DFT results

With HSE06, we obtain for InGa2Al3As6 (P3m1, #156) an enthalpy of formation of -0.52 eV/atom.
Calculations on SrPtZnAs2 (I-4m2, #119) with PET-MAD-S 1.6 (machine-learned potential) yield an enthalpy of formation of -0.70 eV/atom.
Calculations on Tl2CdPbS4 (P42/mcm, #132) with PBEsol yield an average volume per atom of 23.6 Å³/atom.
With r2SCAN+rVV10, we obtain for SrMg2Ta2O8 (R3m) a calculated direct band gap of 4.053 eV.
With rMS-RPBEl, we obtain for MnCo2B4 (Immm, #71) (parallel magnetic moments) a maximum local spin moment of 1.681 μB.
With RS-DDH, we obtain for AgYF4 (P4/mmm) an onset of the high-absorption region (α ≥ 10/μm) of 9.544 eV, a spectral reflectance at 589 nm of 3.799 %, a 589 nm refractive index of 1.484, an Im(ñ) at 589 nm of 0.000, a 193 nm refractive index of 1.568 and an Im(ñ) at 193 nm of 0.000.
Calculations on MgNi2Al (P63/mmc, #194) with r2SCAN yield a density of states within about 0.2 eV of the Fermi energy of 0.541 states/eV per atom, a modulus of rigidity (Hill average) of 53.38 GPa, a Young's modulus (Voigt–Reuss–Hill average) of 136.3 GPa, a total-energy difference E − E_P4/mmm of 116.3 meV atom⁻¹, a Voigt-Reuss-Hill Poisson ratio ν_VRH of 0.276 and a polycrystalline longitudinal elastic wave velocity vl of 5.833 km s⁻¹.
With SCAN+rVV10, we obtain for Pd4AgAu2 (C2/m, #12) a calculated band gap of 0.00 eV.
Calculations on MgFe3O4 (Pm-3m, #221) (magnetic ordering: UUD) with PBEsol yield a magnetic moment of 0.50 μB/atom.
With HSE06, we obtain for chalcopyrite CdSiAs2 (I-42d) (-2.25% biaxial strain in the (100) plane) a CBM effective mass of 0.10 m_e.
Calculations on BaPd2Te4 (P21/m, #11) with mBEEF (remark: doubtful: it includes the strain energy of another functional's geometry) yield an enthalpy of formation of -0.88 eV/atom.
Calculations on MgMnTeO6 (P312, #149) (under 2 GPa) with DD-r2SCANH (remark: not the ground state) yield a calculated band gap of 4.33 eV.
Calculations on RuGe2 (Cmce, #64) with r2SCAN yield an enthalpy of formation of -0.06 eV/atom.
Calculations on IrPd2AgO6 (R3, #146) (cell parameters taken from IrNi2AgO6) with PBEsol+DMFT yield a long-time d-shell moment in the paramagnet (maximum over sites) of 0.179 μB, a largest instantaneous d-shell magnetic moment of 1.156 μB and a quasi-particle mass in units of the bare band mass of 1.087.
With LDA, we obtain for KOsF6 (R-3, #148) a magnetic moment of 0.38 μB/atom.
Calculations on La2Cr2CSi2 (I4/mmm, #139) (under 2 GPa) with LDA yield an average volume per atom of 16.7 Å³/atom.